B$_2$NP (space group P$\bar{6}$m2); DFT-LDA (remark: doubtful); elastic stiffness coefficient c$_{44}$: 10.04 GPa; isotropic Poisson ratio (VRH): 0.276
CuNiSe2 (space group P3m1); PET-OMat-S (machine-learned potential); elastic stiffness coefficient c$_{44}$: 18.66 GPa; isotropic Poisson ratio (VRH): 0.386; v$_L$ (polycrystal): 4.083 km s⁻¹; aggregate shear-wave velocity V$_S$: 1.763 km s⁻¹; elastic Debye temperature θ$_D$: 222.8 K
TaScP$_2$ (space group P$\bar{3}$m1); PET-MAD-S 1.6 (machine-learned potential); elastic stiffness coefficient c$_{44}$: 108.8 GPa
Ru$_2$TaTi (space group P4/mmm); PET-OMat-S (machine-learned potential); elastic stiffness coefficient c$_{44}$: 82.09 GPa
MoZrN$_2$ (space group P$\bar{3}$m1); GGA-PBEsol; elastic stiffness coefficient c$_{44}$: 234.4 GPa
FePt2Ni5 (space group P4/mmm); EAM (force field); elastic stiffness coefficient c$_{44}$: 100.6 GPa; isotropic Poisson ratio (VRH): 0.357; v$_L$ (polycrystal): 4.643 km s⁻¹; aggregate shear-wave velocity V$_S$: 2.189 km s⁻¹; elastic Debye temperature θ$_D$: 324.9 K
SnCSi14 (space group P-42m); PET-OMat-S (machine-learned potential); elastic stiffness coefficient c$_{44}$: 69.55 GPa
Ta$_5$Zr$_3$C$_8$ (space group R$\bar{3}$m); MACE-MPA-0 (machine-learned potential); elastic stiffness coefficient c$_{44}$: 236.2 GPa